## SrAgSF (P4/nmm)
r²SCAN with HSE06 band edges results
remark: The perfect crystal gains by a distortion that a defect or a carrier set off in another calculation, so it is probably unstable at 0 K, and these numbers are for the undistorted form
n-type doping limit below the CBM: 1.12 eV